First-principles data

formula & system & functional & remark & result \\
\hline
bare C54-TiSi2(001) & surface Si atom (bonded to Si and 4 Ti, and to C of the adsorbate; 0.1 Å above the adsorbate-free surface's top heavy atom) beside intact adsorbed RuCp2, coverage 0.64 per nm² & r2SCAN+rVV10 & the thin slab distorts; the surface is metastable, as it has a lower form; partly dissociated, with a bond stretched by over 18%; a bond of the surface opens & bond distance R(Si–Si) 2.51 angstrom; d_min(Si–Ti) 2.63 angstrom; max. Si-Ti bond distance 2.96 angstrom; surface–adsorbate Si–C bond length 1.97 angstrom \\
H-terminated Si(100)-(2×1) (one H per dimer atom) & band of the symmetric stretch of H bonded to two B (the higher in wavenumber of 2 such; one mode per cell) at the reacting site after the step Si-H* + B2H6 → Si-B2H5* + H2, supercell cross-section 1.2 nm² & rev-vdW-DF2 & the product may have lower forms & vibrational frequency in the harmonic approximation 2104 cm-1 \\